According to transition-state theory on rev-vdW-DF2//r²SCAN+rVV10, the reaction O-H* + MoOCl4 → O-MoOCl3* + HCl at a full inhibitor layer of (dimethylamino)trimethylsilane (bound by SiMe3(NMe2) + H* → SiC3H9* + C2H7N; 2.8 per nm²) on a-SiO₂ with an OH site density of 4.1 sites/nm² (1.45 nm² supercell, gas pressure 10 Pa) (remark: not checked against measurements; one patch of a glass that a learned potential made; the slab has a lower form; with estimated vibrations) has an activation energy for reaction out of the adsorbed state from the Arrhenius equation at 400 °C of 2.24 eV, a base-10 logarithm of the unimolecular rate constant from the adsorbed state in s⁻¹ at 400 °C of -5.0, a log kb (base 10, backward reaction, s⁻¹) at 400 °C of 3.5 and a log10 of the reaction probability at 400 °C of -19.3. At the transition-state theory on optB88-vdW//r²SCAN+rVV10 level, the reaction W(CO)6 → W(CO)5* + CO on a-Al₂O₃ with an OH site density of 7.2 sites/nm² (1.11 nm² supercell, gas pressure 10 Pa) (remark: r2SCAN+rVV10 missed its lab check on sticking probabilities; includes a surface proton's move; one patch of a glass that a learned potential made; other bonds change too; the slab has a lower form) shows an activation energy for reaction out of the adsorbed state from the Arrhenius equation at 250 °C of 1.23 eV and a base-10 logarithm of the unimolecular rate constant from the adsorbed state in s⁻¹ at 250 °C of 1.0. At the transition-state theory on rev-vdW-DF2//r²SCAN+rVV10 level, the reaction O-H* + ZrCl4 → O-ZrCl3* + HCl on a-HfO₂ with an OH site density of 6.7 sites/nm² (1.19 nm² supercell, gas pressure 10 Pa) (remark: this method missed its lab check on sticking probabilities; includes a surface proton's move; one patch of a glass that a learned potential made; with estimated vibrations) shows an activation energy for reaction out of the adsorbed state from the Arrhenius equation at 250 °C of 0.81 eV, a base-10 logarithm of the unimolecular rate constant from the adsorbed state in s⁻¹ at 250 °C of 5.1 and a log kb (base 10, backward reaction, s⁻¹) at 250 °C of 10.9. At the transition-state theory on optB88-vdW//r²SCAN+rVV10 level, the reaction HfCp2Cl2 → Hf(C5H5)2Cl* + Cl* (HfCp2Cl2 = dichlorobis(cyclopentadienyl)hafnium) at a full inhibitor layer of acetic acid (bound by AcOH → C2H3O2* + ½ H2; 7.4 per nm²), less one molecule per cell, on bare W(110) (1.48 nm² cell, gas at 10 Pa) (remark: not checked against measurements; from a constrained structure, not a true saddle; the inhibitors move aside, over an unknown barrier; with estimated vibrations) shows an activation energy for reaction out of the adsorbed state from the Arrhenius equation at 250 °C of 1.84 eV, a base-10 logarithm of the unimolecular rate constant from the adsorbed state in s⁻¹ at 250 °C of -5.8 and a log10 of the forward turnover frequency in s⁻¹ at 250 °C, neglecting the reverse reaction of -15.0. At the transition-state theory on optB88-vdW//r²SCAN+rVV10 level, the reaction HfI4 → HfI4* (between the inhibitors) at a full inhibitor layer of ethanol (bound by EtOH → C2H5O* + ½ H2; 5.7 per nm²), less one molecule per cell, on clean Ru(0001) (1.57 nm² supercell, gas pressure 10 Pa) (remark: not checked against measurements; from a constrained structure, not a true saddle; the inhibitors move aside, over an unknown barrier; the top may be a constrained point on the way into the layer; with estimated vibrations) shows an activation energy for reaction out of the adsorbed state from the Arrhenius equation at 250 °C of 0.00 eV, a base-10 logarithm of the unimolecular rate constant from the adsorbed state in s⁻¹ at 250 °C of 12.0, a log kb (base 10, backward reaction, s⁻¹) at 250 °C of -10.1 and a log10 of the reaction probability at 250 °C of -1.0. At the transition-state theory on r²SCAN+rVV10 level, the reaction [C6H13S]* + Ru(tmm)(CO)3 → [C6H13S]Ru(tmm)(CO)2* + CO (Ru(tmm)(CO)3 = tricarbonyl(trimethylenemethane)ruthenium) at a full inhibitor layer of hexanethiol (bound by HexSH → C6H13S* + ½ H2; 6.1 per nm²), less one molecule per cell, on bare Cu(111) (1.48 nm² cell, gas at 10 Pa) (remark: not checked against measurements; a structure isn't fully relaxed; from a constrained structure, not a true saddle; with estimated vibrations) shows an activation energy for reaction out of the adsorbed state from the Arrhenius equation at 250 °C of 3.26 eV, a log10 of the prefactor of the reaction from the adsorbed state in s⁻¹ at 250 °C of 13.0, a base-10 logarithm of the unimolecular rate constant from the adsorbed state in s⁻¹ at 250 °C of -18.3 and a log10 of the reaction probability at 250 °C of -31.6. According to transition-state theory on r²SCAN+rVV10, the reaction N-H* + SiH3(NiPr2) → N-SiH3* + HNiPr2 (SiH3(NiPr2) = (diisopropylamino)silane) on NH₂/NH-terminated amorphous Si₃N₄ (4.3 NH₂/nm², 4.3 NH/nm²) (1.16 nm² supercell, gas pressure 10 Pa) (remark: this method missed its lab check on sticking probabilities; a lower path may exist; its edge-sharing tetrahedra may be unusually reactive; one patch of a glass that a learned potential made; the slab has a lower form) has an activation energy for reaction out of the adsorbed state from the Arrhenius equation at 250 °C of 1.10 eV, a log10 of the prefactor of the reaction from the adsorbed state in s⁻¹ at 250 °C of 11.4, a base-10 logarithm of the unimolecular rate constant from the adsorbed state in s⁻¹ at 250 °C of 0.8, a log kb (base 10, backward reaction, s⁻¹) at 250 °C of -1.8 and a log10 of the reaction probability at 250 °C of -11.4. According to transition-state theory on optB88-vdW//r²SCAN+rVV10, the reaction Mo(PhEt)2 → C16H19Mo* + H* (by C-H scission, on the surface's metal atoms; Mo(PhEt)2 = bis(ethylbenzene)molybdenum) at a full inhibitor layer of bis(dimethylamino)dimethylsilane (bound by SiMe2(NMe2)2 → SiC4H12N* + C2H6N*; 1.1 per nm²) on clean TiN(100) (1.78 nm² supercell, gas pressure 10 Pa) (remark: not checked against measurements; with estimated vibrations) has an activation energy for reaction out of the adsorbed state from the Arrhenius equation at 250 °C of 1.79 eV, a base-10 logarithm of the unimolecular rate constant from the adsorbed state in s⁻¹ at 250 °C of -4.4 and a log kb (base 10, backward reaction, s⁻¹) at 250 °C of 11.4. At the transition-state theory on optB88-vdW//r²SCAN+rVV10 level, the reaction C4H9S* + H2O → BuSH + OH* at a full inhibitor layer of butanethiol (bound by BuSH + OH* → C4H9S* + H2O; 3.1 per nm²) on a-Ta₂O₅ with an OH site density of 4.7 sites/nm² (1.27 nm² supercell, gas pressure 10 Pa) (remark: r2SCAN+rVV10 missed its lab check on layers' densities and losses; one patch of a glass that a learned potential made; the slab has a lower form) shows an activation energy for reaction out of the adsorbed state from the Arrhenius equation at 250 °C of 0.45 eV, a base-10 logarithm of the unimolecular rate constant from the adsorbed state in s⁻¹ at 250 °C of 8.6, a log kb (base 10, backward reaction, s⁻¹) at 250 °C of 8.5, an Arrhenius desorption energy E_des of the gaseous product, T = 250 °C of 0.85 eV, a lg(k_des/s⁻¹) for gaseous product desorption, T = 250 °C of 10.0 and a log10 of the reaction probability at 250 °C of -1.0. According to transition-state theory on optB88-vdW//r²SCAN+rVV10, the reaction Mo(CO)6 → Mo(CO)5* + CO* at a full inhibitor layer of hexafluoroacetylacetone (enol) (bound by Hhfac → C5HO2F6* + ½ H2; 2.6 per nm²) on clean Mo(110) (1.54 nm² supercell, gas pressure 10 Pa) (remark: not checked against measurements; from a constrained structure, not a true saddle; the inhibitors move aside, over an unknown barrier; the top may be a constrained point on the way into the layer; with estimated vibrations) has an activation energy for reaction out of the adsorbed state from the Arrhenius equation at 250 °C of 3.97 eV, a base-10 logarithm of the unimolecular rate constant from the adsorbed state in s⁻¹ at 250 °C of -27.4, a log kb (base 10, backward reaction, s⁻¹) at 250 °C of -4.9 and a log10 of the reaction probability at 250 °C of -39.6.